Within DFT-r2SCAN, trigonal Co₂BiO₆ (space group No. 162) is found to have a ΔHf of -1.10 eV per atom.

Within DFT-r2SCAN, orthorhombic RuCa₂SbO₇ (space group No. 74) is found to have a maximal altermagnetic spin-splitting energy of 0.39 eV, a mean altermagnetic spin-splitting energy ⟨ΔE⟩ of 0.057 eV and an E(lowest non-altermagnetic order) − E(lowest altermagnetic order) of 0.2 meV per magnetic atom.

tetragonal AuPd₆Fe (space group No. 123) was studied in DFT-r2SCAN, where its density ρ equals 12.36 g/cm³, its E_hull (compound itself excluded from the hull) equals 4 meV atom⁻¹, its crystal binding energy relative to isolated atoms equals 4.21 eV per atom and its electronic density of states at the Fermi level N(EF) equals 0.77 per eV per atom.

Within r²SCAN+rVV10, triclinic Ca₄HfSi₄O₁₄·5H₂O (space group No. 1) is found to have a V/N of 10.3 Å^3/atom.

Within DFT-r2SCAN, cubic Co₃Ac₂O₉ (space group No. 197) is found to have a V/N of 12.6 Å^3/atom.

a (011̄8)-oriented rhombohedral Ni₄HgO₅ surface (space group No. 166) was studied in r²SCAN+U, where its ionization potential equals 5.13 eV.

Within r²SCAN+rVV10, ZrV2S5 (space group P-1) is found to have a ΔHf of -1.43 eV per atom.

Within r²SCAN+DMFT at 600 K with a fixed double counting, paramagnetic, orthorhombic MnNbSi (space group No. 62) (double counting: fixed, bands: r2scan, kelvin: 600) is found to have a DMFT bandgap Eg in the PM phase of 0.0 eV, a largest screened local moment along one axis from paramagnetic DMFT of 1.55 Bohr magnetons and a largest instantaneous local magnetic moment along one axis from DMFT of 2.38 Bohr magnetons.

La5Cr5O14 (space group C2/c) was studied in r²SCAN+U, where its computed band gap equals 2.18 eV.

orthorhombic AuCaO₂ (space group No. 47) (nonmagnetic calculation) was studied in DFT-r2SCAN, where its ΔHf equals -1.74 eV per atom.

Within DFT-r2SCAN, a (0001)-oriented rhombohedral Al₂MnNiO₆ surface (space group No. 146) is found to have a γ_surf of 1.77 J/m^2.

monoclinic U₃N₅ (space group No. 15) was studied in DFT-r2SCAN, where its ΔHf equals -1.65 eV per atom.

orthorhombic GaNiO₃ (space group No. 74) was studied in r²SCAN+U, where its density ρ equals 5.80 g/cm³, its E_hull (compound itself excluded from the hull) equals 125 meV atom⁻¹ and its electronic density of states at the Fermi level N(EF) equals 0.21 per eV per atom.

orthorhombic Ga₉Au₂Y₃ (space group No. 71) was studied in DFT-r2SCAN, where its ΔHf equals -0.59 eV per atom.

tetragonal ZnSeBr₄ (space group No. 82) was studied in DFT-r2SCAN, where its bulk modulus B equals 12 GPa.

Within r²SCAN+rVV10, orthorhombic Ir₂SnO₇ (space group No. 71) is found to have a V/N of 12.1 Å^3/atom.

YPt (space group Pm-3m) was studied in DFT-r2SCAN, where its bulk modulus B equals 121 GPa.

a (1 0 0)-oriented monoclinic Bi₂TlK₂F₁₀ surface (space group No. 14) was studied in DFT-r2SCAN, where its γ_surf equals 0.15 J/m^2.

Within DFT-r2SCAN, MoTcP2 (space group P63/mmc) is found to have a V/N of 14.2 Å^3/atom.

Within r²SCAN+U, a (1 0 1)-oriented tetragonal FeCuErSrO₅ surface (space group No. 99) (remark: may be polar) is found to have a γ_surf of 1.12 J/m^2.

KNaVMoO6 (space group P4/nmm) was studied in DFT-r2SCAN, where its V/N equals 11.4 Å^3/atom.

a (2 1 0)-oriented tetragonal In₂V₅Nb surface (space group No. 115) was studied in DFT-r2SCAN, where its γ_surf equals 1.94 J/m^2.

monoclinic V₅Mg₁₂CaO₁₈ (space group No. 8) was studied in r²SCAN+U, where its maximum local magnetic moment equals 2.20 Bohr magnetons, its magnetization equals 0.00 T and its energetic preference for ferromagnetism over the lowest-lying alternative ordering equals -166 meV per magnetic atom.

orthorhombic GaCu₂Ge (space group No. 63) was studied in DFT-r2SCAN, where its ΔHf equals -0.03 eV per atom.

monoclinic CoGeNS₂ (space group No. 14) was studied in r²SCAN+rVV10, where its ΔHf equals -0.24 eV per atom.

orthorhombic Ba₂Sr₃B₃O₉Br (space group No. 20) was studied in DFT-r2SCAN, where its magnetic moment equals 0.00 μB per atom.

The (112) surface of ThCr2Si2-type BaPd2As2 (space group I4/mmm) was studied in DFT-r2SCAN, where its γ_surf equals 0.56 J/m^2.

Within DFT-PBEsol, CaCeEuYBi2Au2O12 (space group P1) (remark: the magnetic order is undecided) is found to have a maximum local magnetic moment of 6.07 Bohr magnetons, a magnetization of 0.25 T, a Fermi-level spin polarization magnitude of 77 % and an energetic preference for ferromagnetism over the lowest-lying alternative ordering of 0.0 meV per magnetic atom.

hexagonal Ga₃FeO₆ (space group No. 187) was studied in PBE0, where its ΔHf equals -1.82 eV per atom.

CsSbO2 (space group C2/c) was studied in AFQMC on cohesion (with the RPA's size correction), where its AFQMC cohesive energy equals 3.90 eV per atom and its fraction of the cohesive energy due to electron correlation equals 53 %.

tetragonal Pt₄Co₃Sb (space group No. 139) was studied in DFT-r2SCAN, where its bulk modulus B equals 195 GPa.

cubic Fe₄NaAs₁₂ (space group No. 204) was studied in DFT-r2SCAN, where its bulk modulus B equals 105 GPa.